{"compound": "Ru2Al3", "space_group": "I4/mmm", "system": "dissolved Sc, rich limits set by the pure elements or spontaneous vacancies, ignoring other compounds", "method": "PBEsol on r²SCAN geometries", "remark": "the same calculation in r2SCAN missed its lab check; this route is in doubt", "equilibrium activation energy Q for diffusion via Ru vacancies in the Ru-rich limit, measured from its lowest-energy site [eV]": 7.41, "Ru-rich equilibrium activation enthalpy of diffusion via V_Al, with its most stable site as the zero of energy [eV]": 3.11, "Al-rich equilibrium activation enthalpy of diffusion via V_Ru, with its most stable site as the zero of energy [eV]": 3.47, "equilibrium activation energy Q for diffusion via Al vacancies in the Al-rich limit, measured from its lowest-energy site [eV]": 4.76}
{"compound": "RuSi", "space_group": "Pm-3m, #221", "system": "palladium impurity atoms dissolved, Δμi ≤ 0 and vacancy E_f ≥ 0 as the only bounds on the rich limits, no limits from other compounds", "method": "PBEsol on r²SCAN geometries", "remark": "the same calculation in r2SCAN missed its lab check; may not be converged with the cell's size; this route is in doubt", "equilibrium activation energy Q for diffusion via Ru vacancies in the Ru-rich limit, measured from its lowest-energy site [eV]": 5.05, "Ru-rich equilibrium activation enthalpy of diffusion via V_Si, with its most stable site as the zero of energy [eV]": 3.42, "Si-rich equilibrium activation enthalpy of diffusion via V_Ru, with its most stable site as the zero of energy [eV]": 4.13, "equilibrium activation energy Q for diffusion via Si vacancies in the Si-rich limit, measured from its lowest-energy site [eV]": 6.18}